compound & case & functional & remark & result \\
\hline
methylated a-SiO$_2$ representing SiOCH, with surface densities of 2.8 nm⁻² for Si-CH$_3$ and 1.4 nm⁻² for OH & reaction O-H* + Hf(OiPr)4 → O-Hf(OiPr)3* + iPrOH (Hf(OiPr)4 = tetraisopropoxohafnium), slab cell with a surface area of 1.45 nm² & HSE06-D3(BJ)//r2SCAN+rVV10 & r2SCAN+rVV10 missed its lab check on barriers; one patch of a glass that a learned potential made; the slab may have a lower form & activation barrier (from the adsorbed state) 0.24 eV; transition-state energy (relative to the separated reactants) -1.25 eV \\
clean Si(001)-2×1, strained by +1.5% in its plane & reaction Si2H6(g) → Si2H5* + H* (dissociative adsorption) at the two atoms of one dimer (bare Si and bare Si), 2.44 nm² cell & r2SCAN+rVV10 & this method missed its lab check on barriers & activation barrier (from the adsorbed state) 0.17 eV; transition-state energy (relative to the separated reactants) -0.46 eV; reverse barrier 2.11 eV; overall barrier (largest rise from any state to a later one) 0.17 eV \\